Simulation summary

| compound | symmetry | theory | Fermi-level density of states [per eV per atom] |
|---|---|---|---|
| Pd14AgGe | Amm2, #38 | r2SCAN meta-GGA | 1.16 |
| Ba2AuZn5 | Cmcm, #63 | r2SCAN meta-GGA | 0.53 |
| ScIrGa | P-62m, #189 | r2SCAN meta-GGA | 0.59 |
| HfZrO | P2_1/c, #14 | r2SCAN meta-GGA | 0.30 |
| LaAu4Ge | Cmcm, #63 | r2SCAN meta-GGA | 0.31 |
| HfPt2Zn | Pmmn, #59 | r2SCAN meta-GGA | 0.30 |
| Hf3NbZn2 | P4/mmm | r2SCAN meta-GGA | 0.91 |
| Cu6ZnIn | Pmm2, #25 | r2SCAN meta-GGA | 0.28 |
| TaW | Imma | r2SCAN meta-GGA | 0.68 |
| K3LiU2Se6 | C2/m, #12 | r2SCAN+rVV10 | 0.20 |
| Cu5Si | Cmmm, #65 | r2SCAN meta-GGA | 0.29 |
| Y2Mn2Ge2C | C2/m, #12 | r2SCAN meta-GGA | 0.41 |